DFT results

1. cubic SrHfO3 (Pm-3m): GW (G0W0@PBE) computed energy gap 5.44 eV; vs measured: band gap = 6.1 eV (cubic perovskite)
2. trigonal LaLuO3 (No. 156): PBE computed energy gap 3.57 eV; vs measured: LaLuO3 (perovskite, Pnma): optical gap = 5.6 eV
3. TaNb2C3 (P-6m2), -1.2% biaxial strain in the (0001) plane: PBEsol computed energy gap 0.00 eV
4. monoclinic YSc4GaN6 (No. 8), lattice parameters set to YSc4InN6 values: AM05 computed energy gap 0.51 eV